Simulation summary

## NaZnAs in P4/nmm
Slack's formula on r2SCAN+rVV10's elastic constants results
lattice thermal conductivity at 300 K by Slack's formula: 5.0 W/(m K)

## AcSn$_2$Br$_7$ in Pmn2$_1$
r2SCAN+rVV10 results
volume: 33 Å³/atom